SrLaCuSe₃ (Pnma, #62); r²SCAN+rVV10; electron density of states mass: 0.77 m_e; effective density of conduction states at 300 K: 1.7e+19 per cm³; distance to the next conduction band: 0.26 eV; hole mass: 1.0 m_e; hole density of states mass: 1.0 m_e; effective density of valence states at 300 K: 2.7e+19 per cm³
CsV(SO₄)₂ (P3̄, #147); r²SCAN+U; electron density of states mass: 4.0 m_e; effective density of conduction states at 300 K: 2e+20 per cm³; distance to the next conduction band of its spin: 2.04 eV; distance to the conduction bottom of the other spin: 1.29 eV; hole mass: 5.7 m_e; hole density of states mass: 8.2 m_e
Na₂PbMnCl₆ (R3, #146); r²SCAN+U+rVV10; electron density of states mass: 3.1 m_e; effective density of conduction states at 300 K: 1.4e+20 per cm³; distance to the next conduction band of its spin: 0.09 eV; hole mass: 3.3 m_e; hole density of states mass: 2.9 m_e; effective density of valence states at 300 K: 1.3e+20 per cm³
KLiTlCl3 (P21/m); r²SCAN+rVV10; electron density of states mass: 3.0 m_e; effective density of conduction states at 300 K: 1.3e+20 per cm³; distance to the next conduction band: 0.00 eV; hole mass: 10 m_e; hole density of states mass: 12 m_e; effective density of valence states at 300 K: 1e+21 per cm³
Tl2PaTe3 (C2/m); r²SCAN+rVV10; electron density of states mass: 9.2 m_e; effective density of conduction states at 300 K: 7e+20 per cm³; distance to the next conduction band of its spin: 0.00 eV; hole density of states mass: 28 m_e; effective density of valence states at 300 K: 3.8e+21 per cm³; distance to the next valence band of its spin: 0.43 eV
chinleite-(Nd) (NaNd(SO₄)₂·H₂O); r²SCAN; electron density of states mass: 0.58 m_e; effective density of conduction states at 300 K: 1.1e+19 per cm³; distance to the next conduction band: 0.29 eV; hole mass: 11 m_e; hole density of states mass: 15 m_e; effective density of valence states at 300 K: 1.5e+21 per cm³
C₅H₄N₂O₂ (Pnma, #62); r²SCAN+rVV10; electron density of states mass: 3.0 m_e; effective density of conduction states at 300 K: 1.3e+20 per cm³; distance to the next conduction band: 0.00 eV; hole mass: 3.5 m_e; hole density of states mass: 7.1 m_e; effective density of valence states at 300 K: 4.7e+20 per cm³
C14H18N2O (P-1); r²SCAN+rVV10; electron density of states mass: 9.7 m_e; effective density of conduction states at 300 K: 7.6e+20 per cm³; distance to the next conduction band: 0.00 eV; hole mass: 4.6 m_e; hole density of states mass: 5.4 m_e; effective density of valence states at 300 K: 3.2e+20 per cm³
MnGe4Se5 (I4); r²SCAN; electron density of states mass: 0.71 m_e; effective density of conduction states at 300 K: 1.5e+19 per cm³; distance to the next conduction band of its spin: 0.26 eV; hole mass: 0.31 m_e; hole density of states mass: 1.2 m_e; effective density of valence states at 300 K: 3.2e+19 per cm³
SrGa₄Se₇ (Pmn2₁, #31); r²SCAN+rVV10; electron density of states mass: 0.64 m_e; effective density of conduction states at 300 K: 1.3e+19 per cm³; distance to the next conduction band: 0.02 eV; hole mass: 1.2 m_e; hole density of states mass: 2.4 m_e; effective density of valence states at 300 K: 9.2e+19 per cm³
Li₂PaCl₆ (P4₂/mnm, #136); r²SCAN; electron density of states mass: 19 m_e; effective density of conduction states at 300 K: 2e+21 per cm³; distance to the next conduction band of its spin: 0.00 eV; distance to the conduction bottom of the other spin: 0.33 eV; hole density of states mass: 26 m_e; effective density of valence states at 300 K: 3.3e+21 per cm³
Rb2AgGaF6 (Fm-3m); r²SCAN; electron density of states mass: 0.48 m_e; effective density of conduction states at 300 K: 8.3e+18 per cm³; distance to the next conduction band: 4.26 eV; hole mass: 2.9 m_e; hole density of states mass: 13 m_e; effective density of valence states at 300 K: 1.2e+21 per cm³
AgCrF₅ (C2/m, #12); r²SCAN+U; electron density of states mass: 4.5 m_e; effective density of conduction states at 300 K: 2.4e+20 per cm³; distance to the next conduction band of its spin: 2.78 eV; hole mass: 9.6 m_e; hole density of states mass: 14 m_e; effective density of valence states at 300 K: 1.3e+21 per cm³
Ca₄Ti₄O₁₁ (Pm, #6); r²SCAN+U; electron density of states mass: 1.6 m_e; effective density of conduction states at 300 K: 4.9e+19 per cm³; distance to the next conduction band of its spin: 0.01 eV; hole mass: 6.3 m_e; hole density of states mass: 8.8 m_e; effective density of valence states at 300 K: 6.5e+20 per cm³
Tl2UBr6 (P-1); r²SCAN+rVV10; electron density of states mass: 5.7 m_e; effective density of conduction states at 300 K: 3.5e+20 per cm³; distance to the next conduction band of its spin: 0.00 eV; distance to the conduction bottom of the other spin: 0.87 eV; hole mass: 9.0 m_e; hole density of states mass: 4.1 m_e
RbKAs₃ (Fmmm, #69); r²SCAN+rVV10; electron density of states mass: 1.8 m_e; effective density of conduction states at 300 K: 5.9e+19 per cm³; distance to the next conduction band: 0.05 eV; hole mass: 0.54 m_e; hole density of states mass: 0.57 m_e; effective density of valence states at 300 K: 1.1e+19 per cm³
EuNi₂V₂O₈ (R3̄, #148); r²SCAN+U; electron density of states mass: 11 m_e; effective density of conduction states at 300 K: 8.8e+20 per cm³; distance to the next conduction band of its spin: 0.22 eV; distance to the conduction bottom of the other spin: 0.07 eV; hole density of states mass: 36 m_e; effective density of valence states at 300 K: 5.4e+21 per cm³
Li₃Ca₂NpS₆ (C2/m, #12); r²SCAN; electron density of states mass: 8.4 m_e; effective density of conduction states at 300 K: 6.1e+20 per cm³; distance to the next conduction band of its spin: 0.00 eV; hole mass: 6.0 m_e; hole density of states mass: 7.3 m_e; effective density of valence states at 300 K: 5e+20 per cm³
BiN₃S₄Cl₄ (P1̄, #2); r²SCAN+rVV10; electron density of states mass: 8.7 m_e; effective density of conduction states at 300 K: 6.5e+20 per cm³; distance to the next conduction band: 0.33 eV; hole mass: 7.8 m_e; hole density of states mass: 8.1 m_e; effective density of valence states at 300 K: 5.8e+20 per cm³
Ag₃At₂Cl (Imm2, #44); r²SCAN+rVV10; electron density of states mass: 0.14 m_e; effective density of conduction states at 300 K: 1.3e+18 per cm³; distance to the next conduction band: 2.30 eV; hole mass: 0.60 m_e; hole density of states mass: 0.79 m_e; effective density of valence states at 300 K: 1.7e+19 per cm³
Ag2BiO3 (Pnn2); r²SCAN; electron density of states mass: 3.7 m_e; effective density of conduction states at 300 K: 1.8e+20 per cm³; distance to the next conduction band: 0.00 eV; hole mass: 1.3 m_e; hole density of states mass: 1.3 m_e; effective density of valence states at 300 K: 3.9e+19 per cm³
Ba₃TiTa₄O₁₅ (Pc, #7); r²SCAN; electron density of states mass: 2.7 m_e; effective density of conduction states at 300 K: 1.1e+20 per cm³; distance to the next conduction band: 0.00 eV; hole mass: 3.3 m_e; hole density of states mass: 5.7 m_e; effective density of valence states at 300 K: 3.4e+20 per cm³
C₁₃H₁₂ClNO (P1̄, #2); r²SCAN+rVV10; electron density of states mass: 4.2 m_e; effective density of conduction states at 300 K: 2.2e+20 per cm³; distance to the next conduction band: 0.02 eV; hole mass: 4.7 m_e; hole density of states mass: 6.7 m_e; effective density of valence states at 300 K: 4.4e+20 per cm³
IrSe₂F (C2/m, #12); r²SCAN; electron density of states mass: 0.45 m_e; effective density of conduction states at 300 K: 7.5e+18 per cm³; distance to the next conduction band: 0.91 eV; hole mass: 0.62 m_e; hole density of states mass: 1.2 m_e; effective density of valence states at 300 K: 3.4e+19 per cm³
K₂Au₂ThTe₄ (C2/m, #12); r²SCAN+rVV10; electron density of states mass: 0.49 m_e; effective density of conduction states at 300 K: 8.5e+18 per cm³; distance to the next conduction band: 0.56 eV; hole mass: 0.44 m_e; hole density of states mass: 1.1 m_e; effective density of valence states at 300 K: 2.9e+19 per cm³
C4H6O2S2 (P-1); r²SCAN+rVV10; electron density of states mass: 10 m_e; effective density of conduction states at 300 K: 8.3e+20 per cm³; distance to the next conduction band: 0.49 eV; hole mass: 8.1 m_e; hole density of states mass: 7.8 m_e; effective density of valence states at 300 K: 5.4e+20 per cm³
LaCeMn₂Sb₂O₂ (P4mm, #99); r²SCAN; electron density of states mass: 2.4 m_e; effective density of conduction states at 300 K: 9.2e+19 per cm³; distance to the next conduction band of its spin: 0.01 eV; distance to the conduction bottom of the other spin: 0.03 eV; hole mass: 9.1 m_e; hole density of states mass: 4.5 m_e
CaCdAsH (R3̄m, #166); r²SCAN; electron density of states mass: 1.6 m_e; effective density of conduction states at 300 K: 5e+19 per cm³; distance to the next conduction band: 0.68 eV; hole mass: 0.41 m_e; hole density of states mass: 0.90 m_e; effective density of valence states at 300 K: 2.1e+19 per cm³
Fr₂CrSe₂ (Ibam, #72); r²SCAN+rVV10; electron density of states mass: 9.9 m_e; effective density of conduction states at 300 K: 7.9e+20 per cm³; distance to the next conduction band of its spin: 0.46 eV; hole mass: 7.9 m_e; hole density of states mass: 8.6 m_e; effective density of valence states at 300 K: 6.3e+20 per cm³
Ra2TcF8 (C2/m); r²SCAN; electron density of states mass: 20 m_e; effective density of conduction states at 300 K: 2.3e+21 per cm³; distance to the next conduction band of its spin: 0.12 eV; distance to the conduction bottom of the other spin: 1.13 eV; hole mass: 34 m_e; hole density of states mass: 19 m_e
NiCoGeO4 (Imma); r²SCAN+U; electron density of states mass: 0.35 m_e; effective density of conduction states at 300 K: 5.3e+18 per cm³; distance to the next conduction band of its spin: 0.68 eV; hole mass: 6.9 m_e; hole density of states mass: 5.3 m_e; effective density of valence states at 300 K: 3.1e+20 per cm³
In₂PaVO₈ (Cmmm, #65); r²SCAN; electron density of states mass: 1.9 m_e; effective density of conduction states at 300 K: 6.6e+19 per cm³; distance to the next conduction band: 0.29 eV; hole mass: 2.3 m_e; hole density of states mass: 2.9 m_e; effective density of valence states at 300 K: 1.2e+20 per cm³